InGaZnO4 (amorphous), O atom (bonded to 2 In, 1 Ga and 1 Zn; 2.75 Å from the defect) at an O vacancy holding two H (charge 0; as one H on metal and a hydroxyl; the missing O was bonded to 3 In; nearest metals In at 2.0 Å, In at 2.1 Å, In at 2.3 Å, Zn at 3.0 Å and Zn at 3.2 Å) by HSE06 on r2SCAN geometries (remark: such values missed their lab check; a learned potential made the glass; it may ionize in a larger cell; includes a lasting rearrangement of the glass) -> ¹⁷O C_Q 1.98 MHz